{"formula": "ordered Hf₀.₅Zr₀.₅O₂", "sg": "Pc, #7", "case": "C–Sc complex (C_O–Sc_Hf), polar orthorhombic phase, Hf and Zr in alternate (001) planes, charge -1, on the O site with 2 Hf at 2.04 to 2.13 Å and 1 Zr at 2.17 Å, atom: C with 1 O at 1.53 Å, 2 Zr at 2.17 to 2.55 Å, 1 Hf at 2.19 Å and 1 Sc at 2.20 Å, part of the defect", "xc": "HSE06 ΔSCF on r2SCAN geometries", "remark": "such values missed their lab check", "C 1s binding energy minus that of carbon substituting for oxygen in charge state -2 [eV]": 2.48}
{"formula": "amorphous In-Ga-Zn oxide (In:Ga:Zn = 4:1:1)", "case": "O atom (bonded to 2 In and 1 Ga; 3.02 Å from the defect) at an O vacancy holding two H (charge 0; as two H on metals; the missing O was bonded to 3 In and 1 Zn; nearest metals In at 2.2 Å, Zn at 2.2 Å, In at 2.3 Å, In at 2.5 Å and Ga at 3.2 Å)", "xc": "HSE06 on r2SCAN geometries", "remark": "such values missed their lab check; a learned potential made the glass", "oxygen-17 quadrupolar coupling C_Q [MHz]": 4.65}
{"formula": "amorphous In-Ga-Zn oxide (In:Ga:Zn = 1:4:1)", "case": "O atom (bonded to 2 Ga and 1 Zn; 2.79 Å from the defect) at interstitial H (charge +1; as a hydroxyl; nearest metals Ga at 2.4 Å, Zn at 2.5 Å, Ga at 3.1 Å, Ga at 3.2 Å and Ga at 3.3 Å)", "xc": "r²SCAN", "remark": "not checked against measurements; a learned potential made the glass; includes a lasting rearrangement of the glass; without the cell's charged background, about 0.2 eV higher per unit of positive charge; with the core hole its sign may differ", "initial-state O 1s core-level binding energy shift relative to the O average in the defect-free film [eV]": 0.14, "O 1s binding energy shift in the initial-state approximation, relative to the same atom without the defect [eV]": -0.11}
{"formula": "N diffusion in Rh toward the stepped (211) surface", "case": "the most weakly bound atom of an adsorbed layer of 9.9 N atoms/nm² (7 per cell), with the others left on the surface, from its most stable site 2.15 to 4.3 Å deep to that up to 2.15 Å deep", "xc": "rev-vdW-DF2", "remark": "not checked against measurements; metastable, as a structure with another adatom moved lies lower; a whole plane shifted sideways, so it may depend on the slab's size", "overall barrier height excluding zero-point energy [eV]": 0.94, "ZPE-corrected barrier minus uncorrected barrier [eV]": -0.03, "attempt frequency at 300 °C [s⁻¹]": 8.8e+12}
{"formula": "polar orthorhombic ZrO₂ (space group 29) with cation-site La at 6.25% and compensating O vacancies on 1.56% of the O sublattice", "case": "clamped to the polar phase's (001) plane at +1% biaxial strain, in its own lowest orientation, one quasi-random Zr30La2O63 cell", "xc": "GGA-PBEsol", "remark": "not checked against measurements", "shortest pseudocubic lattice parameter [Å]": 5.054, "middle pseudocubic lattice parameter [Å]": 5.127, "longest edge of the pseudocubic cell [Å]": 5.337}
{"formula": "amorphous In-Ga-Zn oxide (In:Ga:Zn = 3:1:1)", "case": "O atom (bonded to 3 In and 1 Ga; 2.54 Å from the defect) at an O vacancy holding two H (charge 0; as two H on metals; the missing O was bonded to 4 In; nearest metals In at 2.1 Å, In at 2.2 Å, In at 2.4 Å, In at 2.6 Å and In at 3.8 Å)", "xc": "HSE06 on r2SCAN geometries", "remark": "such values missed their lab check; a learned potential made the glass; the structure isn't a minimum in HSE06", "oxygen-17 quadrupolar coupling C_Q [MHz]": 2.63}
{"formula": "Mo(NH₂)(CO)₄* → Mo(CO)₄* + NH₂* on the Mo/N-terminated β-Mo₂N(001) surface", "xc": "harmonic transition-state theory on optB88-vdW//rev-vdW-DF2", "remark": "the same calculation in rev-vdW-DF2 missed its lab check on barriers; a ligand is bound by another atom than usual", "log10 of the forward rate constant in s⁻¹ at 200 °C": 5.0, "log10 of the forward rate constant in s⁻¹ at 300 °C": 6.5, "log10 of the forward rate constant in s⁻¹ at 400 °C": 7.6}
{"formula": "low-density a-InGaZnO₄ model with ρ = 5.53 g·cm⁻³", "case": "O atom (bonded to 2 In and 2 Ga; 3.28 Å from the defect) at an O vacancy with one H 2.6 Å away (charge -1; as H on metal; the missing O was bonded to 2 In and 1 Zn; the metals nearest to the vacant site are In at 1.5 Å, In at 1.9 Å, Zn at 3.3 Å, Zn at 3.4 Å and Zn at 3.5 Å)", "xc": "r²SCAN", "remark": "not checked against measurements; a learned potential made the glass; the structure isn't a minimum in HSE06; metals trap two of the electrons, and in HSE06 such forms are almost never as stable as charge +1; without the cell's charged background, about 0.2 eV higher per unit of positive charge; with the core hole its sign may differ", "initial-state O 1s core-level binding energy shift relative to the O average in the defect-free film [eV]": 0.29, "O 1s binding energy shift in the initial-state approximation, relative to the same atom without the defect [eV]": 0.32}
{"formula": "single H₂O molecule on free-standing graphene with a 6-atom ring vacancy", "case": "in its physisorption well", "xc": "r2SCAN+rVV10", "remark": "the molecule can also react with the sheet", "center-of-mass distance from the midplane of the sheet [Å]": 1.67, "lateral center-of-mass offset from the defect center [Å]": 0.04, "angle between the line from the molecule's O to the mean of its H and the normal that points away from the sheet [degrees]": 173, "Bader charge q of the molecule [e]": -0.03, "smallest separation between hydrogen in the molecule and carbon in the sheet [Å]": 2.47, "r_max(O–H) of the molecule [Å]": 0.969}
{"formula": "the reactant complex of the gas-phase ligand exchange ZrH2Cl2 + SiH4 → ZrH3Cl + SiH3Cl", "case": "singlet", "xc": "PBE0-D3(BJ)//ωB97X-D3(BJ)", "remark": "not checked against measurements", "enthalpy relative to the separated reactants at 298 K [kJ/mol]": -46.1}
{"formula": "an N vacancy near the interface of HfO2 on GaN(0001)", "case": "6.2 Å into the GaN from interface 2, the N face, (000-1), of GaN against HfO2, at a site bonded to 4 Ga", "xc": "HISS", "remark": "one site in one model; the same calculation in HSE06 missed its lab check", "defect effective U parameter centered on charge state +2 [eV]": -0.15, "defect effective U parameter centered on charge state +1 [eV]": 2.68, "defect effective U parameter centered on charge state 0 [eV]": -0.01}
{"formula": "GaAlAs₂ (P-4m2) doped with cadmium to 3.4×10²⁰ cm⁻³ (3.12% of the aluminum sites)", "case": "ordered alloy, periodic array of neutral dopants, at the undoped r2SCAN lattice, no spin-orbit coupling", "xc": "TASK on r2SCAN geometries", "remark": "not checked against measurements", "valence band maximum relative to the Fermi level [eV]": 0.112, "distance of the Fermi level below the bottom of the conduction band [eV]": 2.019}
{"formula": "ZrO₂, polar orthorhombic Pca21 structure, O sublattice 3.12% vacant with no charge compensation", "case": "(111) film at +2% biaxial strain, Zr32O62 cell, uniform polarization reversal through the tetragonal structure", "xc": "r2SCAN+rVV10", "mean anion travel with respect to the cation sublattice [Å]": 0.563, "path-averaged Z* per anion [e]": -1.96}
{"formula": "H adsorbed on the Al/Ir-terminated IrAl(110) surface with 15.6 preadsorbed Ir atoms per nm²", "case": "1.02 nm² cell", "xc": "rev-vdW-DF2", "remark": "this method missed its lab check on clean surfaces", "E_f [reference species: H₂(g)] [eV]": -0.65, "change in E_ads with respect to the pristine surface (positive = less strongly bound) [eV]": -0.03}
{"formula": "inward diffusion of H at the Cu(100) surface", "case": "the most weakly bound atom of an adsorbed layer of 15.4 H atoms/nm² (9 per cell), with the others left on the surface, from its most stable site on the surface to that up to 2.15 Å deep", "xc": "RPBE on rescaled rev-vdW-DF2 geometries", "remark": "not checked against measurements; a lower minimum on the outer side makes the barrier from there higher; the saddle leads to a state with another adatom moved", "overall barrier height excluding zero-point energy [eV]": 0.22}
{"formula": "WC (tungsten carbide)", "sg": "P6̄m2, #187", "case": "vacancy-mediated Ir diffusion, on W's site, paired with a vacancy of W", "xc": "RPBE on r2SCAN geometries", "remark": "the same calculation in r2SCAN missed its lab check", "activation energy of diffusion at a fixed vacancy concentration [eV]": 3.40}